First-principles data

Task: estimate the derived from AMSET without the carriers' screening of phonons (r²SCAN's bands fitted to HSE06's, with spin-orbit coupling), and from the phonons' Boltzmann equation (r²SCAN) result for Lu2Mo4O15 (lutetium molybdenum oxide) in P2_1/c.
Answer: n-type zT_max at 900 K with κ_lat extrapolated from 300 K 0.020

Task: estimate the DFT-r2SCAN result for Ca2OBr2 in P2_1/c.
Answer: ΔE_f -2.7 eV per atom